DFT-PBE gives CoNi$_2$Al$_3$ (P2$_1$/m) an energy of formation of -0.62 eV per atom. MACE-MPA-0 (machine-learned potential) gives WNbSe$_2$Te$_2$ (P3m1) (remark: doubtful: it includes the strain energy of another functional's geometry) an energy of formation of -0.47 eV per atom. PW91 predicts that TiNiZn2 (Fm-3m) has an energy of formation of -0.22 eV per atom. PET-OMat-S+D3(BJ) (machine-learned potential) gives Ga5P4As (I-4) an energy of formation of -0.38 eV per atom. r2SCAN+SOC predicts that Y$_4$AgHg$_2$Ga (R-3m) (remark: doubtful: it includes the strain energy of another functional's geometry) has an energy of formation of -0.60 eV per atom. DFT-PBE gives Co$_2$SSb$_2$O (Pm) an energy of formation of -0.34 eV per atom. DFT-PBE gives Mo4GaSe8 (F-43m) (remark: doubtful: it includes the strain energy of another functional's geometry) an energy of formation of -0.56 eV per atom. WC predicts that chromium aluminum carbide MAX phase (P6$_3$/mmc) (remark: doubtful: it includes the strain energy of another functional's geometry) has an energy of formation of -0.22 eV per atom. SCAN predicts that PbGa$_2$H$_2$ (P-3m1) has an energy of formation of 0.26 eV per atom. DFT (LDA) predicts that SnSi7 (Cm) has an energy of formation of 0.08 eV per atom. PET-OMAD-S (machine-learned potential) predicts that SnSi5C2Ge4 (Pm) has an energy of formation of 0.23 eV per atom. MACE-MPA-0 (machine-learned potential) predicts that Sc$_2$O$_3$ (scandia) (P-42$_1$c) has an energy of formation of -3.53 eV per atom. Experiment gives Sc2O3 (Ia-3) a formation enthalpy of -1908.7 kJ/mol (298 K). PET-MAD-S 1.6 (machine-learned potential) predicts that Hf4Zr3C3N4 (I4mm) has an energy of formation of -1.63 eV per atom. PBE+D3(BJ) predicts that LiBaGaF$_6$ (P-31c) (remark: doubtful: it includes the strain energy of another functional's geometry) has an energy of formation of -3.18 eV per atom. DFT (LDA) gives ScAgGe (P-62m) an energy of formation of -0.66 eV per atom. DFT-PBEsol gives ZrTiNbN$_3$ (P3m1) an energy of formation of -1.66 eV per atom. SCAN predicts that HgBe$_3$S$_3$Se (P3m1) (remark: doubtful: it includes the strain energy of another functional's geometry) has an energy of formation of -0.83 eV per atom. WC predicts that HfTi5C3N3 (Pm) has an energy of formation of -1.59 eV per atom. DFT-PBEsol predicts that FePtB$_2$ (Imma) has an energy of formation of -0.16 eV per atom. PBEsol+D3(BJ) gives MgZnF$_4$ (Cmmm) an energy of formation of -2.90 eV per atom. DFT (LDA) gives Pb$_6$C$_5$Ge (P3m1) an energy of formation of 1.33 eV per atom. DFT-PBEsol predicts that Be$_4$TeSe$_3$ (P-43m) has an energy of formation of -0.66 eV per atom. PET-OMat-S (machine-learned potential) predicts that Ir$_2$PtNiSi$_4$ (Pm) has an energy of formation of -0.65 eV per atom. DFT-PBE gives RuCoMnNi (Pmmm) an energy of formation of 0.05 eV per atom.